DFT results

Task: estimate the DFT-r2SCAN result for CaCu2 in Imma.
Answer: heat of formation -0.09 eV atom⁻¹